DFT results

Task: estimate the DFT-PBE result for orthorhombic Cd1 Li2 O4 Si1 (C2221) (remark: doubtful).
Answer: orientationally averaged effective hole mass (harmonic average) 2.735 m0

Q: What does DFT (LDA) give for monoclinic ordered Si2.5Ge0.5N4 (Pm) (+1.5% strain applied along the [100] axis)?
A: The orientationally averaged effective hole mass (harmonic average) is 1.038 m0.

Task: estimate the PBEsol+U result for Li2ZrWO6 (R3).
Answer: orientationally averaged effective hole mass (harmonic average) 2.207 m0

Q: What does DFT-PBEsol give for orthorhombic Hf1 O6 Sr2 Ti1 (Amm2) (-1.5% strain applied along the [010] axis) (remark: doubtful)?
A: The orientationally averaged effective hole mass (harmonic average) is 1.465 m0.

Q: What does DFT-PBEsol give for rhombohedral Al2 O3 (R3m) (+2.4% strain applied along the [0001] axis)?
A: The orientationally averaged effective hole mass (harmonic average) is 0.761 m0, the strain energy is 5.647 meV atom⁻¹ and the stress along the uniaxial loading direction (positive for tension) is 8.454 GPa.

Q: What does mBJ give for tetragonal Cd1 In2 Se4 (P-42m) (-0.5% (001) biaxial strain) (remark: doubtful)?
A: The orientationally averaged effective hole mass (harmonic average) is 0.560 m0.

Q: What does GLLB-SC give for 1T-HfS2 (P-3m1) (-1% strain applied along the [1-100] axis)?
A: The orientationally averaged effective hole mass (harmonic average) is 0.736 m0.

Q: What does DFT-PBE give for InGaAl2Sb4 (P-4m2) (-1% uniaxial strain along [110]) (remark: doubtful: the gap is so narrow that the bands may be inverted)?
A: The orientationally averaged effective hole mass (harmonic average) is 0.054 m0.

Q: What does DFT-PBE give for tetragonal ordered PbS0.2Te0.8 (I4/mmm) (+0.75% (001) biaxial strain) (remark: doubtful)?
A: The orientationally averaged effective hole mass (harmonic average) is 0.146 m0.

Q: What does DFT (LDA) give for TiO2(B) (+3.6% strain applied along the [010] axis)?
A: The orientationally averaged effective hole mass (harmonic average) is 3.491 m0, the strain energy is 11.94 meV atom⁻¹ and the stress along the uniaxial loading direction (positive for tension) is 9.205 GPa.
When unstrained TiO2 (anatase, I41/amd) is measured, the hole mass is 0.8 m_e (298 K).

Q: What does LAK give for rhombohedral Bi2 Fe1 O6 Sc1 (R3) (remark: not the ground state; doubtful)?
A: The orientationally averaged effective hole mass (harmonic average) is 1.484 m0.

Task: estimate the DFT-PBEsol result for monoclinic Ge1 Hf1 O8 Si2 (C2/m).
Answer: orientationally averaged effective hole mass (harmonic average) 1.465 m0

Q: What does DFT-PBE give for monoclinic P2 Pd1 (C2/c)?
A: The orientationally averaged effective hole mass (harmonic average) is 0.906 m0.

Task: estimate the DFT (LDA) result for rhombohedral In2 O6 Si1 Zn1 (R-3) (+3% (0001) biaxial strain) (remark: doubtful).
Answer: orientationally averaged effective hole mass (harmonic average) 2.150 m0

Q: What does DFT-PBEsol give for rhombohedral Lu1 O3 Sc1 (R-3c)?
A: The orientationally averaged effective hole mass (harmonic average) is 0.813 m0.

Q: What does DFT (LDA) give for monoclinic Cu1 P2 (P21/c) (+1.6% strain applied along the [010] axis) (remark: doubtful)?
A: The orientationally averaged effective hole mass (harmonic average) is 0.412 m0.

Task: estimate the PBE+D3(BJ) result for CuSbBr2I2 (P2/m) (at 1.5 GPa) (remark: doubtful: the gap is so narrow that the bands may be inverted).
Answer: orientationally averaged effective hole mass (harmonic average) 0.820 m0

Q: What does DFT (LDA) give for orthorhombic MgSiN2 (Pna21)?
A: The orientationally averaged effective hole mass (harmonic average) is 1.387 m0.

Q: What does DFT-PBE give for tetragonal La2 O6 Si1 Zn1 (P4/mmm)?
A: The orientationally averaged effective hole mass (harmonic average) is 0.689 m0.

Q: What does DFT-PBEsol give for tetragonal ordered W0.75Mo0.25O3 (P4) (-2.4% (100) biaxial strain) (remark: doubtful)?
A: The orientationally averaged effective hole mass (harmonic average) is 1.774 m0.

Q: What does optB86b-vdW give for orthorhombic Ba2 Ge1 O6 Zr1 (Amm2) (in the Pb2ZrGeO6 lattice)?
A: The orientationally averaged effective hole mass (harmonic average) is 1.829 m0.

Task: estimate the DFT-PBEsol result for a sheet of Mo2SSe3.
Answer: orientationally averaged effective hole mass (harmonic average) 0.646 m0

Q: What does DFT (LDA) give for monoclinic O3 W1 (P21/c) (remark: doubtful)?
A: The orientationally averaged effective hole mass (harmonic average) is 2.449 m0.

Task: estimate the DFT-PBE result for tetragonal Ge2 O6 Sn1 Ti1 (P4mm).
Answer: orientationally averaged effective hole mass (harmonic average) 0.765 m0